Task: estimate the r²SCAN+rVV10 result for scheelite-type SrZnF4.
Answer: density 4.49 g/cm³, energy above competing phases 22 meV/atom and cohesive energy 4.63 eV/atom

Q: What does PBEsol+DMFT at 600 K with a fixed double counting, paramagnetic give for Co3NiSi2 in P21/m (double counting: fixed, kelvin: 600)?
A: The paramagnet's gap by DMFT is 0.0 eV, the mass enhancement by DMFT is 1.5, the electronic heat capacity coefficient γ by DMFT, per formula unit is 20.3 mJ/(mol K²), the paramagnet's largest lasting local moment along one axis by DMFT is 0.3 μB and the largest instantaneous local moment along one axis by DMFT is 1.40 μB.

Task: estimate the r²SCAN result for titanium tantalum nickel silicide (Ti2Ta4Ni2Si) in No. 140.
Answer: energy of formation -0.4 eV per atom

Task: estimate the r²SCAN+U result for titanium technetium oxide (TiTcO4) in No. 12.
Answer: volume 11 Å³ per atom